DFT results

When C$_{12}$H$_{19}$N$_5$O$_2$ (#2) is calculated with r2SCAN+rVV10, the hole mass (at 15° from [10−1]) is 6.1 m_e, the hole mass (at 3° from [101]) is 11 m_e and the hole mass (at 3° from the normal to the ac plane) is 34 m_e.

When Ba$_2$ReO$_5$ (#62) is calculated with r2SCAN, the hole mass (along b) is 0.85 m_e and the hole mass (along a) is 5.6 m_e.

When C$_{14}$H$_{17}$BrN$_2$ (#4) is calculated with r2SCAN+rVV10, the hole mass (along b) is 2.4 m_e and the hole mass (along a) is 32 m_e.

We ran r2SCAN on RbSeF$_6$ (#166) and found that its hole mass (in the ab plane) is 25 m_e.

When Na2UBr6 (No. 164) is calculated with r2SCAN+U, the hole mass (in the ab plane) is 49 m_e and the hole mass (along c) is 9.6 m_e.

When CsAuI$_6$ (#2) is calculated with r2SCAN+rVV10, the hole mass (at 16° from the normal to the ac plane) is 0.88 m_e, the hole mass (at 20° from [1−11]) is 1.7 m_e and the hole mass (at 7° from [10−1]) is 3.9 m_e.

We ran r2SCAN+rVV10 on KZn2TlSb2 (No. 164) and found that its hole mass (in the ab plane) is 0.79 m_e and its hole mass (along c) is 0.23 m_e.

We ran r2SCAN on Ba$_3$Rh(BO$_3$)$_3$ (#148) and found that its hole mass (along c) is 4.2 m_e.

We ran r2SCAN on Na$_3$Sb$_3$O$_6$(AsO$_4$)$_2$ (#14) and found that its hole mass (along b) is 1.6 m_e and its hole mass (along c) is 2.7 m_e.

We ran r2SCAN on PbCu$_2$(SeO$_3$)$_3$ (#2) and found that its hole mass (at 19° from b) is 24 m_e and its hole mass (at 20° from a) is 34 m_e.

We ran r2SCAN+rVV10 on Rb$_2$CrVS$_4$ (#15) and found that its hole mass (along b) is 29 m_e and its hole mass (at 13° from a) is 30 m_e.

We ran r2SCAN+U on Mg$_3$Fe$_2$O$_5$ (#2) and found that its hole mass (along [10−1]) is 4.8 m_e.

We ran r2SCAN on GaZr$_2$(PO$_4$)$_3$ (#167) and found that its hole mass (in the ab plane) is 10 m_e and its hole mass (along c) is 3.2 m_e.

When C$_{10}$H$_{12}$O$_4$N$_2$ (#2) is calculated with r2SCAN+rVV10, the hole mass (at 5° from b) is 1.3 m_e, the hole mass (at 8° from a) is 2.1 m_e and the hole mass (at 5° from the normal to the ab plane) is 9.8 m_e.

When Ga$_2$Al$_2$GeO$_8$ (#12) is calculated with r2SCAN, the hole mass (at 13° from the normal to the ab plane) is 2.9 m_e, the hole mass (along b) is 4.2 m_e and the hole mass (at 13° from a) is 11 m_e.

We ran r2SCAN on Ca$_2$ZnAsP (#11) and found that its hole mass (along b) is 0.19 m_e, its hole mass (at 14° from the normal to the ab plane) is 0.70 m_e and its hole mass (at 14° from a) is 1.2 m_e.